Formula; Symmetry; Theory; Index of refraction at 589 nm almost perpendicular to the ab-plane; Real part of the refractive index at 589 nm with the electric field 27° off the a axis; Refractive index at 589 nm for light polarized at 27° to b
C6H18Cl4N2Pd; P-1; r2SCAN+rVV10 shifted to the HSE06 gap; 1.79; 1.98; 2.09